Computed values

r2SCAN+rVV10 gives a neutral Zn vacancy (VZn) in Ag1 Al1 Te4 Zn2 (I-42m) (Zn-rich) a defect formation energy of 2.27 eV.
r2SCAN meta-GGA predicts that Sn1 Ti2 Zr1 (Cmcm) (treated as non-magnetic) has a volume per atom of 19.3 A^3/atom.
r2SCAN+rVV10 gives a (001)-oriented Se1 Ta2 surface (P4/nmm) an E_surf of 0.27 J m-2.
r2SCAN meta-GGA predicts that Bi3HfGe6O18 (P1) (remark: the magnetic order is undecided) has a largest site-resolved magnetic moment of 0.13 μ_B and a J_s of 0.03 T.
r2SCAN+rVV10 gives N3 Y1 Zr2 (I4/mmm) a ρ of 6.82 g/cc, an energy relative to competing phases of 46 meV atom⁻¹, an E_coh of 7.12 eV/atom and a total density of states (TDOS) at E_F of 0.25 per eV per atom.
r2SCAN meta-GGA gives Ba1 Cu1 Te2 (P4/nmm) a volume per atom of 31.1 A^3/atom.
r2SCAN meta-GGA predicts that Ag2CO3 (P31c) has an energy of the self-trapped hole level above the valence band maximum of 0.67 eV and a self-trapping energy E_ST of a hole of 0.111 eV.
DFT (PBEsol) predicts that a (201)-oriented Ge2 Mg1 Tb2 surface (P4/mbm) has an E_surf of 1.29 J m-2.
DD-RSH-CAM predicts that Al2 C1 S1 (I-42d) has an offset of the lowest direct gap above the band gap calculated with DD-RSH-CAM of 0.00 eV.
the study of adsorption in HSE06 (starting from r2SCAN's structures) predicts that a (010)-oriented N4 Si1 Sn1 Zn2 surface (Pmn2_1) has a CO adsorption energy (HSE06) of -0.34 eV.
r2SCAN meta-GGA predicts that Ga7 Pt3 (Im-3m) has a ρ of 10.48 g/cc, an energy relative to competing phases of 9 meV atom⁻¹, an E_coh of 4.24 eV/atom and a total density of states (TDOS) at E_F of 0.23 per eV per atom.
r2SCAN+rVV10 gives As2 Ge5 Te8 (P-3m1) a volume per atom of 26.8 A^3/atom.
r2SCAN meta-GGA predicts that a (110)-oriented Al47 Mg1 Sc16 surface (I4/mmm) has an E_surf of 1.40 J m-2.
r2SCAN+rVV10 gives Cu16Hg7ReSi8Te24S8 (Cm) a volume per atom of 25.0 A^3/atom.
r2SCAN+rVV10 gives Ge4 Ir1 Li1 (I4/mcm) a calculated energy gap of 0.00 eV.
r2SCAN+rVV10 gives Al1 Ge1 Mn6 (P4/mmm) a shear elastic modulus of 86 GPa and an E-modulus of 210 GPa.